the second transition state in the aqueous cleavage of the Si-Si bond of Si(OSiH3)2(SiH3)-SiH3 (a cluster model of silicon under its native oxide) by water, 3 further explicit waters, in pure water, direct path with no adduct; at this point: 3 H transfers by B3LYP-D4/C-PCM → length of the Si–Si bond to the leaving group 4.039 Å, magnitude of the imaginary vibrational frequency 855 cm-1
transition state in the aqueous cleavage of the Si-Si bond of SiH3-SiH3 (a cluster model of silicon) by HCl, 3 further explicit waters, etchant at 1 mol/L, its parts already together, direct path with no adduct; at this point: Si-Cl forms, Si-Si breaks and H transfer by B3LYP-D4/C-PCM → length of the Si–Si bond to the leaving group 3.090 Å, magnitude of the imaginary vibrational frequency 91 cm-1, forming Si–Cl bond distance 2.174 Å, ∠(forming bond, bond to LG) 167 °
transition state in the aqueous oxidation of the Si-Si bond of Si(SiH3)(SnH3)(OH)-SiH3 (a cluster model of SiGeSn) by H2O2, 3 further explicit waters, etchant at 1 mol/L, one-step oxidation; at this point: 2 Si-O bonds form, Si-Si breaks, O-O breaks and 4 H transfers by B3LYP-D4/C-PCM → length of the Si–Si bond to the leaving group 2.472 Å, magnitude of the imaginary vibrational frequency 577 cm-1, forming Si–O bond distance 2.532 Å, ∠(forming bond, bond to LG) 48 °
the third transition state in the aqueous cleavage of the Si-Si bond of Si(SiH3)2(OH)-SiH3 (a cluster model of silicon) by HF, 4 further explicit waters, etchant at 1 mol/L, associative path; at this point: H transfer by B3LYP-D4/C-PCM → length of the Si–Si bond to the leaving group 4.042 Å, magnitude of the imaginary vibrational frequency 945 cm-1
second intermediate in the aqueous cleavage of the Si-Si bond of Si(OH)3-SiH3 (a cluster model of silicon) by F⁻ with NH4⁺, 3 further explicit waters, etchant at 1 mol/L, its parts already together, associative path; at this point: with the bond broken and a new group on the center by B3LYP-D4/C-PCM → length of the Si–Si bond to the leaving group 4.038 Å, silicon–fluorine distance in the new bond 1.611 Å, entering group–reaction centre–leaving group bond angle 154 °
the first intermediate in the aqueous cleavage of the Si-Si bond of Si(SiH3)F2-SiH3 (a cluster model of silicon) by water (helped by F⁻), 3 further explicit waters, etchant at 1 mol/L, associative path; at this point: adduct by B3LYP-D4/C-PCM → length of the Si–Si bond to the leaving group 2.355 Å, silicon–oxygen distance in the new bond 1.711 Å, entering group–reaction centre–leaving group bond angle 118 °
third transition state in the aqueous cleavage of the Si-Si bond of Si(SiH3)2(OH)-SiH3 (a cluster model of silicon) by water, 4 further explicit waters, in pure water, associative path; at this point: Si-Si breaks and H transfer by B3LYP-D4/C-PCM → length of the Si–Si bond to the leaving group 2.818 Å, magnitude of the imaginary vibrational frequency 568 cm-1
first transition state in the aqueous cleavage of the Si-Si bond of Si(SiH3)(OH)2-SiH3 (a cluster model of silicon) by F⁻ with NH4⁺, 3 further explicit waters, etchant at 1 mol/L, its parts already together, associative path; at this point: Si-F forms by B3LYP-D4/C-PCM → length of the Si–Si bond to the leaving group 2.344 Å, magnitude of the imaginary vibrational frequency 33 cm-1, forming Si–F bond distance 2.459 Å, ∠(forming bond, bond to LG) 74 °
first transition state in the aqueous cleavage of the Si-Si bond of SiF-Si across the dimer of a nine-atom cage cut from Si(100) and capped with H (a cluster model of silicon) by HF2⁻, 3 further explicit waters, etchant at 1 mol/L, associative path; at this point: Si-F forms by B3LYP-D4/C-PCM → length of the Si–Si bond to the leaving group 2.364 Å, magnitude of the imaginary vibrational frequency 93 cm-1, forming Si–F bond distance 2.280 Å, ∠(forming bond, bond to LG) 78 °
intermediate in the aqueous oxidation of the Si-Si bond of Si(OSiH3)3-SiH3 (a cluster model of silicon under its native oxide) by peracetic acid, 3 further explicit waters, etchant at 1 mol/L, multistep oxidation; at this point: adduct by B3LYP-D4/C-PCM → length of the Si–Si bond to the leaving group 2.366 Å
third intermediate in the aqueous cleavage of the Si-Si bond of SiF3-SiH3 (a cluster model of silicon) by OH⁻, 3 further explicit waters, etchant at 1 mol/L, associative path; at this point: with the bond broken and a new group on the center by B3LYP-D4/C-PCM → length of the Si–Si bond to the leaving group 4.250 Å, silicon–oxygen distance in the new bond 1.576 Å, entering group–reaction centre–leaving group bond angle 83 °
intermediate in the aqueous cleavage of the Si-Si bond of SiH(SiH3)(OH)-SiH3 (a cluster model of silicon) by acid hydrolysis with H3O⁺, 3 further explicit waters, etchant at 1 mol/L, associative path; at this point: adduct by B3LYP-D4/C-PCM (remark: a structure keeps a stray imaginary mode) → length of the Si–Si bond to the leaving group 2.346 Å
first transition state in the aqueous cleavage of the Si-Si bond of SiH(SiH3)(OH)-SiH3 (a cluster model of silicon) by OH⁻, 3 further explicit waters, etchant at 1 mol/L, associative path; at this point: Si-O forms by B3LYP-D4/C-PCM → length of the Si–Si bond to the leaving group 2.344 Å, magnitude of the imaginary vibrational frequency 127 cm-1, forming Si–O bond distance 2.382 Å, ∠(forming bond, bond to LG) 78 °
intermediate in the aqueous oxidation of the Si-Si bond of SiH(SiH3)(OH)-SiH3 (a cluster model of silicon) by HO2⁻, 3 further explicit waters, etchant at 1 mol/L, multistep oxidation; at this point: adduct by B3LYP-D4/C-PCM → length of the Si–Si bond to the leaving group 2.369 Å
the second transition state in the aqueous oxidation of the Si-Si bond of SiH(SiH3)(OH)-SiH3 (a cluster model of silicon) by HO2⁻, 3 further explicit waters, etchant at 1 mol/L, multistep oxidation; at this point: Si-O forms, Si-Si breaks, O-O breaks and H transfer by B3LYP-D4/C-PCM → length of the Si–Si bond to the leaving group 2.511 Å, magnitude of the imaginary vibrational frequency 302 cm-1
third transition state in the aqueous oxidation of the Si-Si bond of SiH2(OH)-SiH(SiH3)2 (a cluster model of silicon) by peracetic acid, 3 further explicit waters, etchant at 1 mol/L, multistep oxidation; at this point: Si-O forms, Si-Si breaks, O-O breaks and 2 H transfers by B3LYP-D4/C-PCM → length of the Si–Si bond to the leaving group 2.431 Å, magnitude of the imaginary vibrational frequency 426 cm-1
the first transition state in the aqueous oxidation of the Si-Si bond of SiF-Si under the dimer of a nine-atom cage cut from Si(100) and capped with H (a cluster model of silicon) by peracetic acid, 3 further explicit waters, etchant at 1 mol/L, multistep oxidation; at this point: Si-O forms and H transfer by B3LYP-D4/C-PCM → length of the Si–Si bond to the leaving group 2.358 Å, magnitude of the imaginary vibrational frequency 137 cm-1, forming Si–O bond distance 2.204 Å, ∠(forming bond, bond to LG) 87 °
intermediate in the aqueous oxidation of the Si-Si bond of SiH(GeH3)(SiH3)-SiH3 (a cluster model of SiGe) by HO2⁻, 3 further explicit waters, etchant at 1 mol/L, multistep oxidation; at this point: with the bond whole by B3LYP-D4/C-PCM → length of the Si–Si bond to the leaving group 2.372 Å
the second transition state in the aqueous cleavage of the Si-Si bond of Si(SiH3)2F-SiH3 (a cluster model of silicon) by water, 3 further explicit waters, in pure water, associative path; at this point: Si-Si breaks and 2 H transfers by B3LYP-D4/C-PCM → length of the Si–Si bond to the leaving group 3.741 Å, magnitude of the imaginary vibrational frequency 46 cm-1
intermediate in the aqueous oxidation of the Si-Si bond of Si(SiH3)2(OH)-SiH3 (a cluster model of silicon) by peracetic acid with HF, 3 further explicit waters, etchant at 1 mol/L, its parts already together, multistep oxidation; at this point: adduct by B3LYP-D4/C-PCM → length of the Si–Si bond to the leaving group 2.373 Å
pre-reaction complex of the gas-phase oxidative addition RhCl(PF3)2 + Si2H6 → Rh(SiH3)2Cl(PF3)2, in the singlet electronic state by ωB97X-D3(BJ) → scissile Si–Si bond distance 2.33 Å, bond order (Mayer) of the cleaving Si–Si bond 0.89, bond distance d_Rh–Si of the shorter bond created by the reaction 2.53 Å, Rh–Si bond order (Mayer) for the shorter of the bonds formed in the reaction 0.41, internuclear distance R(Rh–Si) for the longer bond formed on going from reactants to products 3.07 Å, Rh–Si bond order (Mayer) for the longer of the bonds formed in the reaction 0.13
pre-reaction complex of the gas-phase oxidative addition W(CO)5 + Si2H6 → W(SiH3)2(CO)5, in the singlet electronic state by ωB97X-D3(BJ) → scissile Si–Si bond distance 2.32 Å, bond order (Mayer) of the cleaving Si–Si bond 0.94, bond distance d_W–Si of the shorter bond created by the reaction 2.74 Å, W–Si bond order (Mayer) for the shorter of the bonds formed in the reaction 0.43, internuclear distance R(W–Si) for the longer bond formed on going from reactants to products 4.00 Å, W–Si bond order (Mayer) for the longer of the bonds formed in the reaction 0.00
second transition state in the aqueous cleavage of the Si-Si bond of Si(OSiH3)3-SiH3 (a cluster model of silicon under its native oxide) by OH⁻, 3 further explicit waters, etchant at 1 mol/L, associative path; at this point: Si-Si breaks by B3LYP-D4/C-PCM → length of the Si–Si bond to the leaving group 2.987 Å, magnitude of the imaginary vibrational frequency 155 cm-1
first intermediate in the aqueous oxidation of the Si-Si bond of Si(OSiH3)(SiH3)2-SiH3 (a cluster model of silicon under its native oxide) by HO2⁻, 3 further explicit waters, etchant at 1 mol/L, multistep oxidation; at this point: with the bond whole by B3LYP-D4/C-PCM → length of the Si–Si bond to the leaving group 2.344 Å
first transition state in the aqueous cleavage of the Si-Si bond of Si(OH)2-Si on an edge of a ten-atom cage cut from silicon and capped with H, as on a (100) face (a cluster model of silicon) by water, 3 further explicit waters, in pure water, direct path with no adduct; at this point: Si-O forms, Si-Si breaks and H transfer by B3LYP-D4/C-PCM → length of the Si–Si bond to the leaving group 3.294 Å, magnitude of the imaginary vibrational frequency 504 cm-1, forming Si–O bond distance 1.723 Å, ∠(forming bond, bond to LG) 172 °
second intermediate in the aqueous cleavage of the Si-Si bond of Si(SiH3)2(OH)-SiH3 (a cluster model of silicon) by HF, 6 further explicit waters, etchant at 1 mol/L, associative path; at this point: with the bond broken and a new group on the center by B3LYP-D4/C-PCM → length of the Si–Si bond to the leaving group 4.141 Å, silicon–fluorine distance in the new bond 1.645 Å, entering group–reaction centre–leaving group bond angle 104 °
intermediate in the aqueous oxidation of the Si-Si bond of Si(OH)F2-SiH3 (a cluster model of silicon) by peracetic acid, 3 further explicit waters, etchant at 1 mol/L, multistep oxidation; at this point: adduct by B3LYP-D4/C-PCM → length of the Si–Si bond to the leaving group 2.362 Å
pre-reaction complex of the gas-phase oxidative addition RhCl(CO)2 + Si2H6 → Rh(SiH3)2Cl(CO)2, in the singlet electronic state by ωB97X-D3(BJ) → scissile Si–Si bond distance 2.33 Å, bond order (Mayer) of the cleaving Si–Si bond 0.90, bond distance d_Rh–Si of the shorter bond created by the reaction 2.50 Å, Rh–Si bond order (Mayer) for the shorter of the bonds formed in the reaction 0.44, internuclear distance R(Rh–Si) for the longer bond formed on going from reactants to products 3.15 Å, Rh–Si bond order (Mayer) for the longer of the bonds formed in the reaction 0.09
gaseous Si(SiMe3)4 by PBE0-D3(BJ) → Si-Si distance (centre to ligand) 2.345 Å, q(Si) of the central atom, IAO -0.28 e, QTAIM charge on the central Si -0.15 e
the first transition state in the aqueous oxidation of the Si-Si bond of SiH2(OH)-SiH2OH (a cluster model of silicon) by peracetic acid, 3 further explicit waters, etchant at 1 mol/L, multistep oxidation; at this point: Si-O forms and 2 H transfers by B3LYP-D4/C-PCM → length of the Si–Si bond to the leaving group 2.353 Å, magnitude of the imaginary vibrational frequency 526 cm-1, forming Si–O bond distance 2.061 Å, ∠(forming bond, bond to LG) 91 °
the gas-phase oxidative addition Pt(acac)2 + Si2H6 → Pt(SiH3)2(acac)2, acac: acetylacetonate by ωB97X-D3(BJ) → d(Si–Si) of the cleaved bond in the product 3.08 Å, Mayer bond order of the broken Si–Si bond in the product 0.15, Pt-Si distance in the product (new bond) 2.30 Å, Mayer bond order of the product's new platinum–silicon bond 0.95, q_Hirshfeld(Pt) in the product 0.43 e
transition state in the aqueous cleavage of the Si-Si bond of Si(SiH3)2(OH)-SiH3 (a cluster model of silicon) by water (helped by H3PO4), 3 further explicit waters, etchant at 1 mol/L, direct path with no adduct; at this point: Si-O forms, Si-Si breaks and 3 H transfers by B3LYP-D4/C-PCM → length of the Si–Si bond to the leaving group 3.615 Å, magnitude of the imaginary vibrational frequency 48 cm-1, forming Si–O bond distance 1.702 Å, ∠(forming bond, bond to LG) 161 °